First-principles data

| Formula | Space group | System | Functional | Formation energy [eV] |
|---|---|---|---|---|
| Ag4CuIn | P4/mmm | neutral Ag vacancy (12-fold site), 24-atom cell, from the pure elements | r2SCAN | 0.47 |